We ran SOGGA11 on a gallium-on-aluminum substitution (Ga_Al) (site 1 of 3) in Ca-Pt-Cu-Al compound Ca2Pt3CuAl4 in C222, No. 21 (substituted fraction x = 1/12) and found that its density of states within about 0.4 eV of the Fermi level is 0.484 states/eV per atom.
We ran r2SCAN+rVV10 on an aluminum-on-magnesium substitution (Al_Mg) in Ca-Mg-Cu compound Ca2MgCu2 in P-3m1, No. 164 (substituted fraction x = 1/6) and found that its density of states within about 0.4 eV of the Fermi level is 0.627 states/eV per atom.
When a neutral iridium antisite on the platinum site (Ir_Pt) (site 2 of 3) in iridium platinum germanide (IrPt3Ge4) in Pm, No. 6 (32-atom supercell) is calculated with mBEEF, the density of states within about 0.4 eV of the Fermi level is 0.261 states/eV per atom.
We ran r2SCAN+rVV10 on the Nb-W-Ir compound NbWIr6 in P-6m2, No. 187 and found that its density of states within about 0.4 eV of the Fermi level is 0.444 states/eV per atom.
We ran HSE06 on the Mn-Fe-Co compound Mn2Fe3Co in P3m1, No. 156 and found that its density of states within about 0.4 eV of the Fermi level is 0.255 states/eV per atom, its spin polarisation near the Fermi level is -26.09 % and its largest spin moment on one atom is 3.557 μB.
We ran OFR2 on Fe2Ir2Mn2AlGa in P-4m2, No. 115 and found that its density of states within about 0.4 eV of the Fermi level is 0.756 states/eV per atom, its spin polarisation near the Fermi level is -31.92 % and its largest spin moment on one atom is 3.092 μB.
When the neutral lithium interstitial (Li_i) in potassium zinc fluoride (K3ZnF6) in I4/m, No. 87 (30-atom supercell) is calculated with vdW-DF3-opt1, the density of states within about 0.4 eV of the Fermi level is 0.537 states/eV per atom.
We ran r2SCAN+D3(BJ) on D022 NbPd3 in I4/mmm and found that its density of states within about 0.4 eV of the Fermi level is 0.467 states/eV per atom.
When a neutral germanium antisite on the magnesium site (Ge_Mg) (14-fold site) in magnesium rhodium tin germanide (Mg2Rh4SnGe) in P4/mmm, No. 123 (32-atom supercell) is calculated with r2SCAN, the density of states within about 0.4 eV of the Fermi level is 0.474 states/eV per atom.
When Ga substituting for Zn (site 2 of 2) in TaPt4Zn3 in P4/mmm (16.7% Ga) is calculated with vdW-DF-cx, the density of states within about 0.4 eV of the Fermi level is 0.351 states/eV per atom.
When the Ti-Ta compound TiTa4 in R-3m, No. 166 is calculated with HSE06, the density of states within about 0.4 eV of the Fermi level is 1.157 states/eV per atom.
When a manganese-on-molybdenum substitution (Mn_Mo) in cubic perovskite BaMoO3 in Pm-3m, No. 221 (substituted fraction x = 1/8) is calculated with PBEsol, the density of states within about 0.4 eV of the Fermi level is 0.365 states/eV per atom, the net spin moment of the cell is 4.554 μB and the largest spin moment on one atom is 3.412 μB.
We ran PBEsol on the Fe-Co-Pt-Ni compound FeCoPt6Ni6 in Cm, No. 8 and found that its density of states within about 0.4 eV of the Fermi level is 1.242 states/eV per atom, its spin polarisation near the Fermi level is -51.35 %, its largest spin moment on one atom is 2.917 μB and its energy of mixing from CoPt3Ni3 and FePt3Ni3 in the R3m structure is -4.984 meV/atom.
When a tin-on-indium substitution (Sn_In) (site 2 of 2) in yttrium indium nitride (Y9In3N2) in P-3m1, No. 164 (substituted fraction x = 1/6) is calculated with r2SCAN+rVV10, the density of states within about 0.4 eV of the Fermi level is 0.713 states/eV per atom.
When HfZr4Ag in P4/mmm is calculated with r2SCAN+rVV10+SOC, the density of states within about 0.4 eV of the Fermi level is 1.039 states/eV per atom.
When barium rhodium germanide (BaRh3Ge2) in P6/mmm, No. 191 is calculated with HSEsol (remark: doubtful), the density of states within about 0.4 eV of the Fermi level is 0.274 states/eV per atom.